compound  symmetry  system  functional  remark  substitution energy [eV]
rhombohedral Zr3N4  R-3m, #166  oxygen substituting for nitrogen (O_N) (3-fold site), substitution level 1/28  DFT-LDA  doubtful: it includes the strain energy of another functional's geometry  -1.80
Hf4FeP  P4/mcc  Cl substituting for P, 1 in 4  DFT (PBEsol)  -  1.76
tetragonal AgCuHgGeTe4  I-4, #82  cadmium substituting for mercury (Cd_Hg), substitution level 1/5  HSE06 hybrid DFT  -  -0.69
trigonal Nb2Pt3S8Se2  P-3m1, #164  arsenic substituting for selenium (As_Se), substitution level 1/6  OFR2  doubtful: it includes the strain energy of another functional's geometry  0.70
tetragonal GaAl3As2Sb2  P-4m2, #115  silicon substituting for gallium (Si_Ga), substitution level 1/4  PET-OMat-S+D3(BJ) (machine-learned potential)  -  0.93
cubic CsVCl6  F-43m, #216  germanium substituting for vanadium (Ge_V), substitution level 1/4  HSE06 hybrid DFT  doubtful: it includes the strain energy of another functional's geometry  3.47
Mn2Fe5Co  I4/mmm  Al substituting for Co, 1 in 4  DFT (PBEsol)  -  -0.96
Zr  Fm-3m  Ti substituting for Zr, 1 in 27  AM05  doubtful: it includes the strain energy of another functional's geometry  0.25